{"formula": "substitutional Mn_Sc at the coincidence boundary between Al3Sc (111) and Si-terminated 3C-SiC (111)", "case": "one impurity atom per 1.16 nm², near-coincidence match of 4:13 surface cells, in-plane rotation 13.9°, misfit accommodated by straining SiC 4.1% and 4.1%", "xc": "r2SCAN", "remark": "not checked against measurements; an idealized interface, with no sites tried inside the SiC; the conductor would break within itself first", "free-surface segregation energy from a substitutional site in bulk Al3Sc (negative if bound) (solute on the Al3Sc fracture surface) [eV]": -0.65}